Computed values

DFT-r2SCAN gives tetragonal AlBN$_{2}$ in P-4m2, No. 115 (at 2.5 GPa) a ΔV/V$_{0}$ of -0.879 %.

DFT-r2SCAN gives CdZn3S2Se2 in Pm a formation energy of -0.87 eV/atom.

MACE-MPA-0 (machine-learned potential) gives orthorhombic AuCrO$_{2}$ in Cmcm, No. 63 a G$_{Hill}$ of 51.59 GPa, an E$_{Hill}$ of 136.5 GPa, a highest phonon frequency at q = 0 for the cell used in the calculation of 562.5 cm-1, a Poisson's ratio ν$_{H}$ in the Hill approximation of 0.323, an isotropic aggregate V$_{P}$ of 4.646 km s⁻¹ and a S-wave velocity of the polycrystalline material of 2.374 km s⁻¹.

r2SCAN+rVV10 gives ZrMoSe4 in P-6m2 (on the lattice of TiMoSe4) a ⟨d$_{NN}$⟩ of 2.588 Å and an average of the 6 shortest interatomic distances from the Zr site of 2.633 Å.

DFT-PBEsol predicts that cubic Pd$_{2}$AgSn in Fm-3m, No. 225 has a volume per atom of 16.3 Å³ per atom.

MVS gives rhombohedral Na$_{4}$BaAs$_{2}$ in R-3m, No. 166 an average electron effective mass of 0.18 mₑ.

vdW-DF predicts that tetragonal MgAg$_{2}$SnSe$_{4}$ in I-42m, No. 121 (remark: doubtful: it includes the strain energy of another functional's geometry) has a formation energy of -0.45 eV/atom.

DFT-PBEsol gives orthorhombic magnesium ditelluride in Pnnm, No. 58 a bulk modulus B of 41 GPa.